Calculated properties

r²SCAN run on gold antimonide Au2Sb (space group C2/m, no. 12) finished: elastic constant (C46) = -15.8 GPa
r²SCAN+U run on cobalt manganese scandium oxide CoMnSc2O6 (space group P2_1/c, no. 14) finished: elastic constant (C46) = -0.3 GPa
r²SCAN run on YGaAl (space group Pnma) finished: elastic constant (C11) = 156 GPa, elastic constant (C12) = 45.9 GPa, elastic constant (C13) = 43.8 GPa, elastic constant (C22) = 146 GPa, elastic constant (C23) = 67.8 GPa, elastic constant (C33) = 123 GPa
r²SCAN run on α-NaTiO5P finished: elastic constant (C44) = 41.9 GPa, elastic constant (C55) = 78.9 GPa, elastic constant (C66) = 63.4 GPa, elastic constant (C15) = 23.9 GPa, elastic constant (C25) = 11.5 GPa, elastic constant (C35) = 6.1 GPa
r²SCAN run on La3In2 (space group Immm) finished: elastic constant (C11) = 86.6 GPa, elastic constant (C12) = 36.5 GPa, elastic constant (C13) = 32.6 GPa, elastic constant (C22) = 97.3 GPa, elastic constant (C23) = 32.8 GPa, elastic constant (C33) = 41.2 GPa
r²SCAN run on ytterbium copper antimonide YbCuSb (space group P6_3/mmc, no. 194) finished: elastic constant (C11) = 144 GPa, elastic constant (C12) = 60.6 GPa, elastic constant (C13) = 35.6 GPa, elastic constant (C33) = 66.7 GPa, elastic constant (C44) = 39.6 GPa
r²SCAN run on magnesium boride Mg2B (space group P-3m1, no. 164) finished: elastic constant (C11) = 192 GPa, elastic constant (C12) = 36.4 GPa, elastic constant (C13) = 17.7 GPa, elastic constant (C33) = 116 GPa, elastic constant (C44) = 22.8 GPa, elastic constant (C14) = -6.7 GPa
r²SCAN+rVV10 run on MgCaSrSbP (space group Cmc2_1, no. 36) finished: elastic constant (C44) = 18.3 GPa, elastic constant (C55) = 39.8 GPa, elastic constant (C66) = 26.6 GPa
r²SCAN run on intermetallic Y3Ga5 (space group Pnma, no. 62) finished: elastic constant (C44) = 48.7 GPa, elastic constant (C55) = 38.7 GPa, elastic constant (C66) = 47.4 GPa
r²SCAN+U run on Ni3VO8As (space group C2/m, no. 12) finished: elastic constant (C11) = 264 GPa, elastic constant (C12) = 93.7 GPa, elastic constant (C13) = 98.9 GPa, elastic constant (C22) = 234 GPa, elastic constant (C23) = 98.9 GPa, elastic constant (C33) = 242 GPa
r²SCAN run on collinsite (Ca2Mg(PO4)2·2H2O) finished: elastic constant (C11) = 172 GPa, elastic constant (C12) = 53.2 GPa, elastic constant (C13) = 38.1 GPa, elastic constant (C22) = 176 GPa, elastic constant (C23) = 58.1 GPa, elastic constant (C33) = 153 GPa
r²SCAN+U run on Tb2CoS2O14Te2 (space group P-1, no. 2) finished: elastic constant (C24) = 0.8 GPa, elastic constant (C25) = -10.7 GPa, elastic constant (C26) = -1.7 GPa, elastic constant (C34) = 9.7 GPa, elastic constant (C35) = -4.1 GPa, elastic constant (C36) = 11.9 GPa
r²SCAN+U run on lutetium tungsten oxide LuWO4 (space group P2/c, no. 13) finished: elastic constant (C46) = 3.7 GPa
r²SCAN run on calcium lanthanum tantalum nitride Ca2LaTaN4 (space group Pmn2_1, no. 31) finished: elastic constant (C44) = 56.3 GPa, elastic constant (C55) = 58.3 GPa, elastic constant (C66) = 20.8 GPa
r²SCAN+U run on CrCaP2O7 (space group P-1, no. 2) finished: elastic constant (C44) = 31.6 GPa, elastic constant (C55) = 33.4 GPa, elastic constant (C66) = 57.5 GPa, elastic constant (C14) = 5.8 GPa, elastic constant (C15) = 8.0 GPa, elastic constant (C16) = 15.5 GPa
r²SCAN run on RhIr (space group C2/m) finished: elastic constant (C46) = 32.2 GPa
r²SCAN run on rubidium zinc phosphide RbZn4P3 (space group P4/mmm, no. 123) finished: elastic constant (C11) = 117 GPa, elastic constant (C12) = 16.0 GPa, elastic constant (C13) = 18.9 GPa, elastic constant (C33) = 61.5 GPa, elastic constant (C44) = 17.2 GPa, elastic constant (C66) = 23.6 GPa
r²SCAN+rVV10 run on C5H10BrN3O (space group P-1) finished: elastic constant (C11) = 29.0 GPa, elastic constant (C12) = 5.7 GPa, elastic constant (C13) = 17.1 GPa, elastic constant (C22) = 20.0 GPa, elastic constant (C23) = 5.4 GPa, elastic constant (C33) = 24.3 GPa
r²SCAN run on M'-type TaDyO4 finished: elastic constant (C44) = 66.7 GPa, elastic constant (C55) = 77.6 GPa, elastic constant (C66) = 76.7 GPa, elastic constant (C15) = 20.0 GPa, elastic constant (C25) = -7.2 GPa, elastic constant (C35) = 13.2 GPa
r²SCAN+rVV10 run on C9H16DyNaO9 (space group P-1, no. 2) finished: elastic constant (C24) = 0.5 GPa, elastic constant (C25) = 1.8 GPa, elastic constant (C26) = 2.4 GPa, elastic constant (C34) = 0.7 GPa, elastic constant (C35) = 5.7 GPa, elastic constant (C36) = -2.7 GPa
r²SCAN run on PdAl4Si (space group I41/amd) finished: elastic constant (C11) = 134 GPa, elastic constant (C12) = 87.7 GPa, elastic constant (C13) = 80.0 GPa, elastic constant (C33) = 155 GPa, elastic constant (C44) = 65.0 GPa, elastic constant (C66) = 67.4 GPa
r²SCAN+rVV10 run on BiSF (space group Pnma, no. 62) finished: elastic constant (C11) = 108 GPa, elastic constant (C12) = 55.6 GPa, elastic constant (C13) = 31.5 GPa, elastic constant (C22) = 142 GPa, elastic constant (C23) = 20.9 GPa, elastic constant (C33) = 52.2 GPa
r²SCAN run on Ti4W2Al3C3 (space group C2/c) finished: elastic constant (C11) = 345 GPa, elastic constant (C12) = 89.7 GPa, elastic constant (C13) = 102 GPa, elastic constant (C22) = 339 GPa, elastic constant (C23) = 103 GPa, elastic constant (C33) = 343 GPa
r²SCAN+U run on strontium nickel fluoride SrNiF5 (space group P2_1/c, no. 14) finished: elastic constant (C46) = -1.1 GPa